Q: What does DFT-r2SCAN give for Ni21Ga2B6 (No. 225)?
A: The E_f is -0.29 eV per atom.

Q: What does DFT-HSE06 give for MgHg3Se4 (No. 215)?
A: The calculated smallest direct gap is 0.76 eV and the calculated Eg^SOC is 0.64 eV.

Q: What does DFT-r2SCAN give for KAg11V12F72 (No. 12)?
A: The magnetization M is 0.00 μ_B/atom.

Q: What does LDA against the same mixture relaxed again give for SrCoGa4 (Pmma) (compare: mixture)?
A: The ΔE_LDA vs. competing-phase mixture is 19 meV per atom.